Relaxed structures from a DFT study of Ni(PF3)2 adsorbed on Ni/Si-terminated NiSi(010) (axes b < a < c)

They can include metastable forms and reference structures, such as a clean host or a free molecule. Learned potentials proposed many of the starting structures, and made any amorphous part.

A slab (F6Ni41P2Si40), relaxed in rev-vdW-DF2 with the first 32 atoms held:
89
Lattice="11.2008 0 0 -5.6004 10.3126 0 0 0 25" pbc="T T F"
Ni 1.742 0.04 6
Ni 7.342 0.04 6
Si -0.473 0.931 6
Si 5.128 0.931 6
Ni 1.058 2.618 6
Ni 6.659 2.618 6
Si 3.273 3.509 6
Si 8.873 3.509 6
Ni 1.742 5.196 6
Ni 7.343 5.196 6
Si -0.473 6.087 6
Si 5.128 6.087 6
Ni 1.058 7.774 6
Ni 6.659 7.774 6
Si -2.328 8.666 6
Si 3.273 8.666 6
Si 2.328 1.647 7.682
Si 7.928 1.647 7.682
Ni -1.058 2.538 7.682
Ni 4.542 2.538 7.682
Si 0.473 4.225 7.682
Si 6.073 4.225 7.682
Ni -1.742 5.117 7.682
Ni 3.858 5.117 7.682
Si -3.273 6.803 7.682
Si 2.328 6.803 7.682
Ni -1.058 7.695 7.682
Ni 4.542 7.695 7.682
Si 0.473 9.382 7.682
Si 6.073 9.382 7.682
Ni -1.742 10.273 7.682
Ni 3.858 10.273 7.682
Si 5.158 0.892 9.312
Ni 1.032 2.614 9.348
Ni 6.663 2.621 9.328
Si 3.206 3.504 9.285
Si 8.849 3.536 9.314
Si 5.168 6.145 9.304
Ni 1.738 0.057 9.383
Ni 7.348 0.054 9.359
Si -0.504 0.938 9.389
Ni 1.702 5.197 9.419
Ni 7.359 5.225 9.35
Si -0.477 6.055 9.389
Ni 1.048 7.776 9.358
Ni 6.68 7.81 9.382
Si -2.323 8.664 9.358
Si 3.283 8.725 9.369
Ni 4.546 2.518 10.819
Ni 3.854 5.147 10.843
Si 5.997 4.261 10.93
Ni -1.182 2.579 10.994
Si 2.353 6.835 11.025
Ni 4.525 7.759 11.008
Si 0.457 9.354 11.029
Ni -1.731 10.262 11.003
Si 7.838 1.634 11.085
Si 2.395 1.724 11.069
Ni -1.722 5.093 11.113
Si -3.252 6.772 11.07
Ni -1.07 7.658 11.079
Si -5.117 9.423 11.073
Ni 9.541 0.051 11.191
Si 0.734 3.87 11.217
Ni 6.603 7.781 12.548
Ni 7.312 0.044 12.582
Ni 1.798 0.135 12.567
Si -0.125 1.334 12.607
Ni 6.354 2.717 12.584
Si 8.496 3.51 12.595
Ni 1.946 5.165 12.559
Ni 7.132 5.271 12.553
Si -0.196 6.024 12.566
Ni 1.102 7.813 12.593
Si 5.181 0.805 12.658
Si 3.883 3.663 12.738
Si 4.986 6.085 12.699
Si -2.462 8.63 12.66
Si 3.217 8.655 12.689
Ni 1.798 2.653 13.132
Ni -0.556 3.783 13.181
P 2.293 2.194 15.123
P -0.999 4.074 15.195
F 3.439 1.146 15.438
F -2.085 5.158 15.57
F 9.633 2.88 16.05
F 1.19 1.574 16.075
F 2.806 3.334 16.09
F 0.123 4.558 16.189
